Simulation summary

amorphous InGaZnO4, Ga atom (bonded to 4 O and 1 H; to 4 O without the defect; 1.68 Å from the defect) at interstitial H (charge -1; as H on metal; nearest metals Zn at 1.7 Å, Ga at 1.7 Å, Ga at 3.1 Å, In at 3.4 Å and In at 3.4 Å) / HSE06 on r²SCAN geometries (remark: such values missed their lab check; a learned potential made the glass; usually not the lowest form at this charge; includes a lasting rearrangement of the glass; the sign means little, as η is near 1) / ⁷¹Ga QCC (C_Q): 20.8 MHz